{"compound": "rhombohedral PdNi (101̄0) surface", "space_group": "R3̄m, rhombohedral", "system": "slab thickness = 6.1 Å", "method": "PBEsol", "net spin moment [μB/atom]": 0.55}